DFT-r2SCAN gives ordered Hf₀.₂₅Zr₀.₇₅N in C2/m an electronic DOS in a window of about ±0.2 eV centered on the Fermi energy of 0.302 states/eV per atom. DFT-PBE gives Y₃LuO₆ in R3 a mean atomic volume of 14.5 A^3/atom. DFT-PBE gives Pb4MnS2Te3 in C2/m (+2% biaxial strain in the (001) plane) a maximum site-projected spin moment of 4.681 Bohr magnetons. DFT-r2SCAN predicts that beta-Cu2HgI4 in I-42m (+1.2% biaxial strain in the (100) plane) has a hole conductivity effective mass (directional harmonic mean) of 0.527 mₑ, an E_strained − E_unstrained of 0.549 meV atom⁻¹ and a mean in-plane normal stress in the tension-positive convention of 0.254 GPa. GW (G₀W₀@PBE) predicts that SnPbZr₂O₆ in P4/mmm has a calculated energy gap of 2.40 eV. DFT-PBE predicts that NaBiO₂ in C2/c (under uniaxial strain of -1.5% in the [001] direction) has a calculated energy gap of 1.23 eV. DFT-PBEsol predicts that NaIO₂F₂ in Cmcm ((010) plane strained biaxially by +1.2%) has an E_strained − E_unstrained of 0.730 meV atom⁻¹ and a mean in-plane normal stress in the tension-positive convention of 1.026 GPa. DFT-PBEsol predicts that RuNi₃Si₈ in Cmmm ((001) plane strained biaxially by -0.5%) has an a of 7.700 angstrom, a lattice parameter b of 10.81 angstrom, a c-axis lattice parameter of 3.860 angstrom, a volumetric mass density of 5.188 g/cm3, an average nearest-neighbour interatomic distance of 2.340 angstrom and a minimum first-shell distance around Ru of 2.384 angstrom. DFT-PBE gives β-Si₃N₄ a low-frequency dielectric constant of 8.2. When Si3N4 (P63/m) is measured, the static permittivity is 7.9 (β, ceramic, 298 K). revPBE predicts that ordered Ba₀.₅Sr₀.₅TiO₃ in P4mm (under uniaxial strain of -0.8% in the [110] direction) has an electron band mass of 0.59 mₑ. SevenNet-0 (machine-learned potential) gives ordered W₀.₅Mo₀.₅N in P3m1 a Hill shear modulus of 32.01 GPa, a VRH Young's modulus of 92.53 GPa, an elastic stiffness constant C11 of 333.5 GPa, an elastic stiffness constant C12 of 222.7 GPa, an elastic stiffness constant C13 of 225.6 GPa and an elastic stiffness constant C33 of 625.0 GPa. DFT-PBEsol gives an isolated sheet of SnSSe (remark: doubtful) an electron band mass of 0.33 mₑ. DFT-PBEsol predicts that Ga₃N₂As in I-4m2 has a ΔHf of -0.25 eV atom⁻¹. r²SCAN+D3(BJ) gives PI3 in R-3 (at 2 GPa) a calculated lowest direct bandgap of 2.251 eV. r²SCAN+SOC predicts that Ti3P-type Ta₃Si (remark: doubtful: it includes the strain energy of another functional's geometry) has a ΔHf of -0.49 eV atom⁻¹. In experiments on Ta3Si (P42/n), the formation enthalpy is -154 kJ/mol (298 K). DFT-PBEsol gives beta-Mg₃As₂ a Debye temperature (elastic) of 327.6 K. DFT-PBEsol predicts that Mn₂Fe₂PtNi₃ in Amm2 (under uniaxial strain of +1% in the [100] direction) has an electronic DOS in a window of about ±0.2 eV centered on the Fermi energy of 0.974 states/eV per atom, a spin polarisation near the Fermi level of -24.15 %, a maximum site-projected spin moment of 3.128 Bohr magnetons, an E_strained − E_unstrained of 0.488 meV atom⁻¹ and a stress along the uniaxial loading direction (positive for tension) of 2.044 GPa. RPBE gives AgLiH₂O₂ in Pm (12 GPa) (remark: doubtful: so small a gap may close between the k-points) a calculated energy gap of 0.02 eV. DFT-PBEsol predicts that TaBGe₂ in R3m has an electronic DOS in a window of about ±0.2 eV centered on the Fermi energy of 0.299 states/eV per atom and a mean Fermi speed of 7.388 10⁵ m/s. DFT-PBEsol gives ε-Fe₃N ((11-20) plane strained biaxially by +1%) an a of 4.602 angstrom, a c-axis lattice parameter of 4.306 angstrom, a volumetric mass density of 7.708 g/cm3, an average nearest-neighbour interatomic distance of 1.877 angstrom, a minimum first-shell distance around Fe of 1.874 angstrom and a longest Fe bond length in the first coordination shell of 1.887 angstrom. Measurements on unstrained Fe3N (P6322) find a density of 7.353 g/cm³ (X-ray density). Measurements on unstrained Fe3N (siderazot, P6322) find a = 4.698, c = 4.379 Å. DFT-PBE gives SrCaHfAlO₆ in F-43m (-4.5% equibiaxial strain in (001), other strain components zero) an average nearest-neighbour interatomic distance of 2.008 angstrom, a minimum first-shell distance around O of 1.791 angstrom and a longest O bond length in the first coordination shell of 2.047 angstrom. MACE-MPA-0 (machine-learned potential) gives MgZr2As3Cl in P4/mmm a Hill shear modulus of 34.62 GPa, a VRH Young's modulus of 88.45 GPa, an elastic stiffness constant C11 of 122.2 GPa, an elastic stiffness constant C12 of 64.55 GPa, an elastic stiffness constant C13 of 13.70 GPa and an elastic stiffness constant C33 of 167.9 GPa. HSE06@PBE gives an isolated sheet of In₂Ga₄Se₃S₃ (uniaxial ε = +1.5% along the shortest lattice translation) (remark: doubtful) a VBM depth below vacuum of 6.45 eV. DFT-PBE predicts that SiNi3 in Pm-3m has a mean Fermi speed of 1.678 10⁵ m/s. HSE06@PBE predicts that K₃TaO₈ in I-42m has a calculated lowest direct bandgap of 5.749 eV. optB88-vdW predicts that sulvanite-type Cu₃TaSe₄ has an electron band mass of 1.11 mₑ. DFT-PBE gives CaFe2In3Al6 in P6/mmm a mean atomic volume of 20.3 A^3/atom. DFT-PBEsol gives YSc₃InN₅ in Cm a mean atomic volume of 12.1 A^3/atom. DFT (LDA) predicts that In2GaAlO4 in P-3m1 (remark: without LO-TO splitting) has a highest phonon wavenumber at q = 0 (without LO–TO splitting) of 663 cm^-1. GFN1-xTB (tight binding) gives ZrTi4N5 in I4/m (-1.2% uniaxial strain along [100]) an E_strained − E_unstrained of 1.197 meV atom⁻¹ and a stress along the uniaxial loading direction (positive for tension) of -3.779 GPa. DFT-PBEsol gives hexagonal Ni₂Si (remark: doubtful: it includes the strain energy of another functional's geometry) a ΔHf of -0.59 eV atom⁻¹. Measurements on Ni2Si (anti-PbCl2 type, low-temperature form, Pnma) find a formation enthalpy of -132 kJ/mol (298 K). DFT-PBE predicts that HfCrAl in Pm has a maximum site-projected spin moment of 1.850 Bohr magnetons.